{"formula": "aluminum nitride (AlN)", "sg": "I4/mmm, #139", "case": "neutral Al vacancy defect, under -2% of biaxial strain in the (001) plane, 32-atom cell, N-rich", "xc": "DFT (LDA)", "remark": "doubtful: it includes the strain energy of another functional's geometry", "formation energy [eV]": 4.8}
{"formula": "N5Nb4", "sg": "I4/m, #87", "case": "(001)-oriented surface, 4.3 Å film", "xc": "rev-vdW-DF2", "calculated E_gap [eV]": 0.0}
{"formula": "MoNb2ReS8", "sg": "Pmm2, #25", "case": "neutral Mo-on-Nb antisite defect (site 1 of 2), 24-atom cell", "xc": "r²SCAN+D3(BJ)", "avg. 1NN radial relaxation around the defect (+ outward, − inward) [angstrom]": -0.034, "largest atomic shift in the host crystal [angstrom]": 0.047}
{"formula": "orthorhombic PtSi", "sg": "Pnma", "case": "(100) surface, 11.2 Å film", "xc": "PET-OMat-S (machine-learned potential)", "surface energy per unit area [J m⁻²]": 1.3}
{"formula": "AlInN3Sc", "sg": "P3m1, #156", "xc": "DFT-PBE", "remark": "doubtful", "hole conductivity effective mass (directional harmonic mean) [mₑ]": 0.709}
{"formula": "cadmium gallate (CdGa2O4)", "sg": "R3m, #160", "xc": "GFN1-xTB (tight binding)", "volume per atom [Å3/atom]": 13}
{"formula": "NaCu4S2O2", "sg": "P3m1", "xc": "WC", "near-Fermi-level density of states (DOS, window half-width ≈ 0.4 eV) [states/eV per atom]": 0.341}
{"formula": "B4Co4NiPt3", "sg": "Amm2, #38", "xc": "DFT-PBEsol", "total magnetic moment per atom [μB/atom]": 0.4}
{"formula": "AgGaSeTe", "sg": "Cm, #8", "xc": "DFT-PBEsol", "near-Fermi-level density of states (DOS, window half-width ≈ 0.2 eV) [states/eV per atom]": 0.414, "Fermi-surface average of vF [10⁵ m/s]": 6.839}
{"formula": "2H-gallium antimonide", "case": "(10-10)-oriented surface, 3.7 Å film", "xc": "DFT-PBEsol", "electron affinity χ [eV]": 3.8, "experiment": "GaSb (zinc blende, F-43m): electron affinity = 4.06 eV"}
{"formula": "CaLiMg2", "sg": "P4/mmm, #123", "case": "neutral Li-on-Mg antisite defect, 32-atom cell, from the pure elements", "xc": "DFT-PBE", "formation energy [eV]": 0.1}
{"formula": "AlGaNP", "sg": "P3m1, #156", "case": "(11-20)-oriented surface, 3.5 Å film", "xc": "HSEsol", "calculated E_gap [eV]": 3.3}
{"formula": "Ta2NbN3", "sg": "P-62m", "case": "(10-10) surface, 18.0 Å film", "xc": "optB88-vdW", "remark": "doubtful: it includes the strain energy of another functional's geometry", "surface energy per unit area [J m⁻²]": 3.5}
{"formula": "delta-titanium hydride", "sg": "Fm-3m, #225", "case": "(110)-oriented surface, 10.8 Å film", "xc": "DFT-PBEsol", "surface energy per unit area [J m⁻²]": 1.9}
{"formula": "hexagonal gadolinium oxide", "sg": "P-3m1, #164", "xc": "HSE03", "largest atomic spin magnetic moment [μB]": 6.844}
{"formula": "PbS2Sn", "sg": "P4/mmm, #123", "case": "Ga atom occupying a Pb lattice site, 1 in 8", "xc": "DFT (r2SCAN)", "calculated HOMO-LUMO energy gap ΔEHL [eV]": 0.000}